Calculated properties

| Compound | Symmetry | Case | Functional | Remark | Workfunction [eV] |
|---|---|---|---|---|---|
| cubic tantalum germanide TaGe | P213 | (001) slab, 7.6 Å thick film | hybrid DFT (HSE06) | - | 4.20 |
| tetragonal Cr-Rh compound Cr2Rh3 | I4/mmm | (101) slab, 7.8 Å thick film | DFT (PBEsol) | doubtful | 4.48 |
| orthorhombic zirconium titanium nitride ZrTiN | Pmmn | (010) slab, 10.3 Å thick film | hybrid DFT (HSE06) | - | 3.05 |
| Pd7Au5 | C2/m | (100) surface, 6.4 Å film | GAM | - | 4.97 |
| Ti4SiBi2 | - | thin (101)-oriented layer, thickness ≈ 9 Å, indices referred to the ordered cell | DFT (r2SCAN) | - | 3.74 |
| Au4Cu2Zn3 | C2/m | (001) surface, 17.7 Å film | DFT (r2SCAN) | - | 4.53 |
| UCuC2 | P4/nmm | (100) surface, 5.2 Å film | DFT (r2SCAN) | doubtful | 3.13 |
| Ir2Co2NiAl5 | - | (110) film, about 8 Å thick ({101} on the underlying tetragonal axes), with Si for the outermost Al | DFT (PBEsol) | - | 4.67 |
| tetragonal Sr-Zn-In compound Sr4ZnIn | P4/mmm | (110) slab, 11.2 Å thick film | r²SCAN+SOC | - | 2.70 |
| Mg4Sn3 | Immm | (100) surface, 8.1 Å film | DFT (PBEsol) | - | 3.71 |
| tetragonal Nb-Au compound Nb8Au | I4/mmm | (101) slab, 6.4 Å thick film | hybrid DFT (HSE06) | - | 3.71 |
| MgZrPtAg | F-43m | (110) surface, 9.3 Å film | r²SCAN+SOC | - | 3.97 |